Simulation summary

Calculations on the surface reaction cyclo[CCCH(O)CHCH](a) → CHCHCCCHO(a) on the Mo(321) facet with r2SCAN+rVV10//rev-vdW-DF2 (remark: the same calculation in rev-vdW-DF2 missed its lab check) yield an activation barrier from the adsorbed reactant of 0.41 eV.
With optB88-vdW//rev-vdW-DF2, we obtain for the reaction BCl* → B* + Cl* on Ru(0001) (remark: the same calculation in rev-vdW-DF2 missed its lab check) an activation barrier from the adsorbed reactant of 0.67 eV.